First-principles data

| compound | symmetry | functional | volume [Å³ per atom] |
|---|---|---|---|
| hexagonal Li-Hf compound LiHf5 | P-62m | r2SCAN | 21.4 |